DFT results

tetragonal BaTiO3 [P4mm], Si on O's site, on the 1b site with 2 Ti neighbours at a mean 2.05 Å / HSE06 (remark: the perfect host is probably unstable at 0 K; the host's gap is unsure) / transition level above valence band (+4/+2): 3.01 eV / transition level below conduction band (+4/+2): 0.35 eV
In on Sn's site in free-standing monolayer SnSe (puckered) / HSE06 (remark: such values missed their lab check) / transition level above valence band (+1/-1): 0.66 eV / transition level below conduction band (+1/-1): 0.94 eV / transition level relative to the vacuum level (+1/-1): -4.12 eV
single interstitial Ni atom in a-Al₂O₃, mean of per-cell minimum-energy sites / r2SCAN+rVV10 on r2SCAN geometries (remark: not checked against measurements; a learned potential made the glass; charge or spin leaves the guest in some cells; an electronic state is unsure; inside a band) / transition level above valence band (+3/+2): -0.37 eV
cubic Y₂O₃ [Ia3̄], interstitial Zn atom / DD-RSH-CAM (remark: a lower state may be missing; the guest may have taken a host atom's site; a charge may not be stable; the host's gap may be too wide; this method missed its lab check) / transition level above valence band (-1/-2): 6.03 eV / transition level below conduction band (-1/-2): 1.05 eV
α-quartz SiO2 [P3221], interstitial O next to interstitial O, in its lowest form at each charge / DD-r2SCAN (remark: not checked against measurements) / transition level above valence band (-1/-2): 7.02 eV / pressure coefficient of the transition level's height above the valence band (-1/-2): -33 meV/GPa / pressure coefficient of the transition level's depth below the conduction band (-1/-2): 162 meV/GPa
Br_S defect in a free-standing GaS monolayer / rev-vdW-DF2 (remark: such values missed their lab check) / transition level above valence band (+1/0): 1.70 eV / transition level below conduction band (+1/0): 0.73 eV / transition level relative to the vacuum level (+1/0): -4.74 eV / transition level above valence band (0/-1): 1.74 eV / transition level below conduction band (0/-1): 0.68 eV / transition level relative to the vacuum level (0/-1): -4.70 eV
B₄C [Cm], interstitial Cr atom / G0W0@r2SCAN + r2SCAN relaxation energies (remark: a lower state may be missing; less sure for a partly filled d or f shell; the host's gap may be too narrow; not converged with the cell's size; not checked against measurements) / transition level above valence band (+1/0): 1.66 eV / transition level above valence band (0/-1): 3.02 eV / transition level above valence band (-1/-2): 3.34 eV
diamond-cubic Ge [Fd3̄m], defect pair of a Si substitutional and a N substitutional, μ_tot(q = 0) = 1 μB, μ_tot(q = -1) = 0 μB / HSE06 / transition level above valence band (0/-1): 0.30 eV / transition level below conduction band (0/-1): 0.49 eV
Sn substitutional at the W site of freestanding single-layer 2H-WSe₂ / r2SCAN+rVV10 + spin-orbit coupling (remark: such values missed their lab check) / transition level above valence band (+1/0): -0.09 eV / transition level below conduction band (+1/0): 1.51 eV / transition level relative to the vacuum level (+1/0): -5.18 eV / transition level above valence band (0/-1): 0.68 eV / transition level below conduction band (0/-1): 0.73 eV / transition level relative to the vacuum level (0/-1): -4.41 eV
diamond cubic Si [Fd-3m], interstitial W / DD-RSH-CAM (remark: a lower state may be missing; spin-orbit coupling matters here, and is left out; less sure for a partly filled d or f shell; this method missed its lab check) / transition level above valence band (+1/0): 0.35 eV / transition level below conduction band (+1/0): 0.74 eV; vs expt.: Si (Fd-3m): defect level above the valence band 0.4 eV (for W, donor, interstitial W, DLTS), defect level above the valence band 0.4 eV (for W, donor, probably interstitial)
single interstitial Al atom in a-Al₂SiO₅, mean of per-cell minimum-energy sites / HSE06 on r2SCAN geometries (remark: not checked against measurements; a learned potential made the glass; a charge between them is left out, as it didn't stay on the guest) / transition level above valence band (+3/+1): 3.60 eV
zinc-blende GaSb [F4̄3m], Zr substitutional on Ga / G0W0@r2SCAN + r2SCAN+rVV10 relaxation energies (remark: an unsure finite-size correction; spin-orbit coupling matters here, and is left out; less sure for a partly filled d or f shell; not converged with the cell's size; not checked against measurements) / transition level above valence band (+1/0): 0.51 eV
Si₂CN₄ [Aea2], P substitutional on Si / G0W0@r2SCAN + r2SCAN relaxation energies (remark: the host's gap may be too narrow; not converged with the cell's size; not checked against measurements) / transition level above valence band (+1/-1): 4.44 eV
monoclinic Ga₂O₃, Ag substitutional on Ga, Ga site type: 6 × O at mean 2.00 Å, spin polarization 2 μB at q = 0 and 1 μB at q = -1 / DD-r2SCAN / transition level above valence band (0/-1): 2.89 eV / transition level below conduction band (0/-1): 2.65 eV
zinc-blende Ge₀.₅Si₀.₅, Ca substitutional on Si / DD-RSH-CAM (remark: not converged with the cell's size; a charge may not be stable) / transition level above valence band (+1/0): 0.21 eV / transition level below conduction band (+1/0): 0.80 eV / transition level above valence band (0/-1): 0.44 eV / transition level below conduction band (0/-1): 0.57 eV
hexagonal GaN, Ru substitutional on Ga / DD-RSH-CAM (remark: less sure for a partly filled d or f shell; a lower state may be missing; a charge may not be stable) / transition level above valence band (+1/0): 2.77 eV / transition level below conduction band (+1/0): 0.87 eV / transition level above valence band (0/-1): 3.01 eV / transition level below conduction band (0/-1): 0.63 eV